Simulation summary

HfZr3Ni2 in Fmm2 by DFT-r2SCAN -> absorptive part of the interband relative permittivity at 3 eV 14, absorptive part of the interband relative permittivity at 5 eV 7.2
SnZnSr2Se5 in Cmc2_1 by r2SCAN+rVV10 -> theoretical energy band gap 0.26 eV
HgRbCsBr4 in P2_1/m by r2SCAN + spin-orbit coupling -> VB spin splitting 0.00 meV, valence-band spin-splitting coefficient α 0.00 eV Å, CB spin splitting 0.00 meV, spin-splitting coefficient α for conduction electrons 0.00 eV Å
RhGeO4 in I4_1md by DFT-r2SCAN -> density of states at the Fermi level 0.13 per eV per atom
AgNaK2F4 in P2/m by DFT-r2SCAN -> formation energy from the elements -2.46 eV per atom
Ni6LaSi4 in P-6m2 by DFT-r2SCAN -> optical absorption per unit volume of a small spherical particle in water between 400 and 700 nm 16 μm²/μm³, optical absorption per unit volume of a small spherical particle in water between 700 and 1350 nm 7.0 μm²/μm³
Cu5Pt2Mn in Pbam by DFT-r2SCAN -> ⟨V_Bader⟩(Mn) 10.3 Å³, ⟨V_Bader⟩(Pt) 18.4 Å³, ⟨V_Bader⟩(Cu) 11.2 Å³
LaRbTe4 in P4/nbm by r2SCAN+rVV10 shifted to the HSE06 gap -> RI (long-wavelength limit) 2.88, optical permittivity ε_opt 8.27, refractive index at a wavelength of 589 nm 4.02, birefringence in the long-wavelength limit 0.755, Δn(589 nm) 1.774, threshold energy for direct absorption of 1 per micrometer 1.91 eV